With r²SCAN+D3(BJ)-ATM, we obtain for N substituting for O in MgCdZn2O4 (I-4) (1/16 substitution) a net spin moment of the cell of 1 μB and a largest spin moment on one atom of 0.585 μB.

With mBJ, we obtain for CdZn3SeTe3 (Cm) a theoretical band gap of 2.00 eV.

Calculations on Cu substituting for Mg in MgTiZn (P4/nmm) (1/8 substitution) with HSE yield a density of states within about 0.4 eV of the Fermi level of 0.461 states/eV per atom.

With HSE, we obtain for Ta10W8CoRu (I4/mmm) a density of states within about 0.4 eV of the Fermi level of 0.519 states/eV per atom.

With r²SCAN, we obtain for Au substituting for Ag (site 1 of 7) in NiAg11Sn4 (Pmm2) (1/22 substitution) a lattice constant a of 4.756 Å, a lattice constant b of 5.863 Å, a lattice constant c of 10.50 Å, a mean distance from the doped site to its 12 nearest neighbours of 2.963 Å and a change in volume per atom of 0.066 %.

Calculations on MgHg3S2Te2 (Cm) with HSE yield a volume of 30.0 Å³/atom.

Calculations on Mg2PdGa3(10-10) (P6_3/mmc) (9.0 Å thick film) with GGA-PBEsol yield a surface energy of 0.79 J/m2.

Calculations on the (110) surface of WVO4 (I41md) (4.7 Å film) with GGA-PBEsol yield a surface energy of 1.39 J/m2.

With PET-OMat-S (machine-learned potential), we obtain for Ti3VIn2 (Amm2) a highest zone-centre vibration of the computed cell of 249.4 cm⁻¹ and an energy of mixing from V2In and Ti2In in the I4/mmm structure of 32.84 meV/atom.

Calculations on Nb substituting for Si in low cristobalite (silicon dioxide) (doped with 12.5% niobium) with r²SCAN (remark: doubtful: the cells may differ in a second way, such as a distortion that only some of them made, so their differences needn't come from the stated change) yield a theoretical widest gap near the Fermi level of 3.297 eV and a theoretical gap between filled and empty levels of 1.945 eV. As measured, undoped SiO2 (phase not stated) has a band gap of 9.0 eV (indirect).

Calculations on CaLaAgTe3 (P21/m) with GGA-PBEsol (remark: without LO-TO splitting) yield a highest zone-center phonon frequency of 192 cm-1.

With r²SCAN, we obtain for a neutral Au-on-Al antisite (site 2 of 3) in Sr2MgAu3Al4 (P-4m2) (30-atom cell) a mean outward shift of the defect site's first shell of neighbours of 0.163 Å and a largest shift of a host atom of 0.167 Å.